First-principles data

We ran r2SCAN+U on Y2Mn2O7 [Fd-3m] and found that its mass density is 5.45 g/cm^3 and its ΔE vs. competing phases is -53 meV/atom. When TiP2TeSe5 [Cc] is calculated with r2SCANh, the cell volume per atom is 30.9 Å³ per atom.